Simulation summary

crystal & symmetry & theory & remark & top zone-centre optical mode [1/cm] \\
\hline
AgHg2AlS4 & I-42m & PET-OMat-S (machine-learned potential) & without LO-TO splitting & 401 \\
Sc2AsSb & P4/mmm & PET-OMat-S (machine-learned potential) & without LO-TO splitting & 255 \\
In5Ga3Te2Se6 & Cm & PET-OMAD-S+D3(BJ) (machine-learned potential) & without LO-TO splitting & 258 \\
Pd2Au6Al & C2/m & DFT-r2SCAN & without LO-TO splitting & 327 \\
Sc3NiCu2 & Cmmm & MACE-MPA-0 (machine-learned potential) & without LO-TO splitting & 186 \\
Y6As5Bi & C2/m & DFT-PBEsol & without LO-TO splitting & 215 \\
Y3Sc7 & C2/m & PET-MAD-S 1.6 (machine-learned potential) & without LO-TO splitting & 183 \\
YInSn & P3m1 & MACE-MPA-0 (machine-learned potential) & without LO-TO splitting & 153 \\